PBEsol predicts that diffusion of the pair of substitutional Al and a vacancy on Ta sites along the (0001) twin boundary in WC-type TaN (remark: not checked against measurements; not relaxed in its magnetic state) has a minimum migration barrier over directions, relative to the bulk value of 0.12 eV and a migration barrier in the easiest direction minus the bulk's, plus the segregation energy of -1.30 eV.